DFT results

formula	space group	system	theory	E<sub>vac</sub> − E<sub>F</sub> [eV]	measured
V5GaGe2	I4/mcm	(101) surface, 10.6 Å film	r²SCAN	4.39	-
Rh<sub>8</sub>Ni(001)	I4/mmm, No. 139	5.6 Å film	GGA-PBEsol	5.05	-
Hf<sub>4</sub>InC<sub>2</sub>Sb	-	(11-20)-oriented slab, about 8 Å thick (on the ordered crystal's own axes), with As for the outermost Sb	r²SCAN	3.66	-
Y<sub>2</sub>CuGa(110)	P4/mmm, No. 123	7.3 Å film	LDA	3.62	-
Mg<sub>2</sub>Sc<sub>2</sub>Ag<sub>3</sub>(0001)	R-3m, No. 166	14.2 Å film	GGA-PBEsol	3.69	-
lead disulfide	-	(010)-oriented slab, about 10 Å thick, with Mn for the outermost Pb	PBEsol+SOC	4.94	-
CaLaZnIn(110)	F-43m, No. 216	5.3 Å film	vdW-DF3-opt1	3.19	-
AlB2-type hafnium diboride(11-20)	P6/mmm, No. 191	10.9 Å film	GGA-PBEsol	4.49	HfB2 (P6/mmm): work function = 3.83 eV